Ga₄NP₂As (Pm) / PBEsol0 (remark: doubtful) / calculated maximum gap around the Fermi energy 0.203 eV / calculated gap between the highest occupied and lowest unoccupied levels 0.203 eV
Ba₅Ta₄O₁₅ (P3̄m1), P atom occupying an O lattice site (site 1 of 3), site fraction 1/15 / PBEsol / ΔE_sub 6.83 eV
BaRhIrSn₂ (P4/nmm), Ag atom occupying a Rh lattice site, 25% Ag substitution / HSE06 / density of electronic states g(E) within roughly 0.4 eV on either side of the Fermi level 0.544 states/eV per atom
InGaWO₆ (P4̄2₁m), Zn atom occupying a Ga lattice site, site fraction 1/4 / HSE06 / calculated maximum gap around the Fermi energy 2.942 eV / calculated gap between the highest occupied and lowest unoccupied levels 0.000 eV
SrTaNO2 (Pmc21) / r2SCAN / bulk modulus 166 GPa
CsInVCl₆ (P312), neutral native vanadium interstitial, pure-element reservoirs, 27-atom supercell / HSE06 (remark: not the ground state; doubtful: it includes the strain energy of another functional's geometry) / formation enthalpy 1.53 eV
Pb₄SnSe₂Te₃ (C2/m) / HSE06 / calculated lowest direct bandgap 0.751 eV
Pd₃Al (Pm3̄m) / LDA / density of electronic states g(E) within roughly 0.4 eV on either side of the Fermi level 0.715 states/eV per atom
ZrTiSe4 (C2/m), sheet, 1 layer / HSE06+D3(BJ) / calculated band-gap energy 0.55 eV
MnPt₅Ni₆ (Cmmm), (010)-oriented surface, t_film = 5.6 Å / PBEsol / density of electronic states g(E) within roughly 0.2 eV on either side of the Fermi level 1.651 states/eV per atom / spin polarisation of the electronic states near the Fermi level -21.98 % / largest local magnetic moment (spin contribution) 3.032 μ_B
CsH5P2O8 (P-1), neutral O vacancy (site 7 of 8), 32-atom cell / r²SCAN50 / calculated maximum gap around the Fermi energy 10.91 eV / calculated gap between the highest occupied and lowest unoccupied levels 10.91 eV
HfSn₂Se₆ (P3̄1m), 2D form, 2-layer-thick film / r²SCAN+D3(BJ) / calculated lowest direct bandgap 0.838 eV
La₂PAs (P4/mmm), (110)-oriented surface, t_film = 12.1 Å / r2SCAN / avg. NN distance r_NN 2.993 Å / separation of the film's two opposite outermost atomic planes 9.226 Å / min. internuclear distance 2.931 Å
FePd2Cu (I4/mmm), (100) surface, 7.8 Å film / PBEsol / density of electronic states g(E) within roughly 0.2 eV on either side of the Fermi level 0.820 states/eV per atom / spin polarisation of the electronic states near the Fermi level -61.99 % / largest local magnetic moment (spin contribution) 3.306 μ_B
Ca₂SnTe₃ (P3̄m1), (101̄0)-oriented surface, t_film = 11.6 Å / MS1 / conduction band minimum below the vacuum level 2.68 eV
MgCuSb (P63mc) / PBEsol / second-order elastic constant C33 128.0 GPa / second-order elastic constant C44 33.47 GPa / Poisson's ratio (Hill) 0.298 / polycrystalline longitudinal sound velocity 4.423 km/s / speed of sound (shear waves, polycrystal) 2.374 km/s / Debye temperature from elastic wave velocities 294.7 K
MgCu₅ (C2/m), (100)-oriented surface, t_film = 11.6 Å / SG4 (remark: doubtful: it includes the strain energy of another functional's geometry) / surface energy 1.87 J/m2
Y₂PdGa (P2₁/m), Cu atom occupying a Pd lattice site, site fraction 1/8 / HSE06 (remark: doubtful: the k-mesh, or the interpolation on it, may be too coarse) / density of electronic states g(E) within roughly 0.4 eV on either side of the Fermi level 0.440 states/eV per atom
Cs₂MgSnTe₄ (I4̄2m), (100)-oriented surface, t_film = 13.6 Å / PBEsol / conduction band minimum below the vacuum level 3.97 eV
Ti₂Cr₂C₃N (R3̄m), neutral Ti antisite on the Cr site, pure-element reservoirs, 32-atom supercell / r2SCAN (remark: doubtful: the cells may be in different spin or electronic states, so their differences needn't come from the stated change) / formation enthalpy -2.51 eV
Mg₃Zr (P4/mmm), neutral H in an interstitial position, 32-atom supercell, Zr-rich conditions / PET-MAD-S 1.6 (machine-learned potential) / formation enthalpy -0.73 eV
AgRhF5 (C2/c), neutral F vacancy (site 3 of 3), 28-atom cell / PBEsol+DMFT / largest local d moment surviving at long times in the paramagnet 0.040 μ_B / largest unscreened (instantaneous) d-shell local moment 0.888 μ_B
La₂PdNiCu (P2₁/m), (010)-oriented surface, t_film = 4.1 Å / HSEsol / density of electronic states g(E) within roughly 0.2 eV on either side of the Fermi level 0.732 states/eV per atom
Pd₂AuZn₃ (P4/mmm), Ag atom occupying a Pd lattice site, 12.5% Ag substitution / r2SCAN / density of electronic states g(E) within roughly 0.4 eV on either side of the Fermi level 0.303 states/eV per atom